Simulation summary

According to LAK, Be12Ti in I4/mmm has a calculated band gap of 0.00 eV.
At the GW (G0W0@PBE) level, HfO₄Sn in P4̄m2, #115 shows a calculated band gap of 2.94 eV.